- GaN, ruthenium at the gallium position, charge +2, spin 1/2, about Cs symmetry, nucleus: Ga with 4 N at 1.92 to 2.07 Å, 3.19 Å from the atom with the most spin: PBEsol on HSE06 geometries nuclear quadrupole coupling constant (NQCC) of gallium-69 36.7 MHz, ∫(ρ↑ − ρ↓) dV over the atom's Voronoi cell 0.014 electrons